| Crystal | Case | Functional | Remark | Energy relative to the unstrained cell [meV/atom] | Mean in-plane stress, positive in tension [GPa] |
|---|---|---|---|---|---|
| L12-ordered Fe3Pt | (111) plane strained biaxially by +3% | HSE06 | doubtful: the cells may be in different spin or electronic states, so their differences needn't come from the stated change | -92.07 | -0.887 |